First-principles data

MnSeTe (P21/c), -2.4% uniaxial strain along [001]
functional: GGA-PBEsol
lattice parameter along the a axis: 6.131 Å
b-axis length: 6.177 Å
c: 6.086 Å
volumetric mass density: 7.553 g cm⁻³
average nearest-neighbor distance: 2.455 Å
minimum distance from Te to its nearest neighbors: 2.499 Å

TaP4 (P4/mmm)
functional: MACE-MPA-0 (machine-learned potential)
bulk elastic modulus: 123 GPa

TiVCd (I4mm)
functional: AM05
calculated electronic band gap: 0.0 eV

NaFeO2 (P41212), started as P212121
functional: HSE
remark: not the ground state; doubtful: it includes the strain energy of another functional's geometry
total-energy difference E − E_P41212: -0.08 meV atom⁻¹

Pb3F5I (Cmc21), at 3 GPa
functional: HSE
calculated electronic band gap: 4.2 eV

Zn2SeO (P3m1)
functional: MACE-MPA-0 (machine-learned potential)
arithmetic mean of the Voigt and Reuss shear moduli: 16.30 GPa
isotropic Young's modulus in the Voigt–Reuss–Hill (VRH) scheme: 45.41 GPa
second-order elastic constant C11: 88.73 GPa
second-order elastic constant C12: 71.03 GPa
second-order elastic constant C13: 47.25 GPa
second-order elastic constant C33: 130.7 GPa

Sr2F3Cl (R3m)
functional: GGA-PBEsol
static k value: 7

AgAuSn8 (C222)
functional: PET-OMat-S (machine-learned potential)
remark: without LO-TO splitting
maximum zone-center phonon frequency (no LO-TO splitting): 132 1/cm

rock-salt ZrC
functional: GGA-PBEsol
remark: without LO-TO splitting
maximum zone-center phonon frequency (no LO-TO splitting): 443 1/cm
observed: zone-centre TO phonon = 13 THz (zone-centre optical mode, TO and LO not distinguished)

VHf2S3Se3 (P3m1)
functional: vdW-DF-cx
net magnetic moment μ: 0.1 μB per atom

KTiOSe (Pmm2)
functional: GGA-PBEsol
lattice parameter along the a axis: 3.486 Å
b-axis length: 4.247 Å
c: 6.232 Å
volumetric mass density: 3.275 g cm⁻³
average nearest-neighbor distance: 2.235 Å
minimum distance from O to its nearest neighbors: 1.914 Å

SiO2 (P213), +2.4% uniaxial strain along [110], other dimensions held
functional: PET-OMat-S+D3(BJ) (machine-learned potential)
strain energy per atom: -2.953 meV atom⁻¹
stress along the uniaxial loading direction (positive for tension): 1.648 GPa

Pb2SiC (Cm)
functional: GGA-PBEsol
remark: doubtful
DOS near EF (about ±0.2 eV): 0.317 states/eV per atom

TaW2Mo (P2/m), -1% uniaxial strain along [010]
functional: GGA-PBEsol
lattice parameter along the a axis: 2.766 Å
b-axis length: 4.442 Å
c: 5.261 Å
volumetric mass density: 16.82 g cm⁻³
average nearest-neighbor distance: 2.727 Å
minimum distance from Mo to its nearest neighbors: 2.722 Å

ScGaP2 (P3m1)
functional: GGA-PBEsol
directionally averaged hole effective mass (harmonic mean): 0.317 mₑ

TaWMo (Fmm2), -3% uniaxial strain along [100]
functional: EAM (force field)
volume per atom: 16 A^3/atom